First-principles data

crystal, space group, theory, remark, mixing energy relative to HfS and FeS in the P63/mmc structure [meV/atom]
FeHf5S6, "P-31m, #162", AM05, not the ground state; doubtful: it includes the strain energy of another functional's geometry, 53.91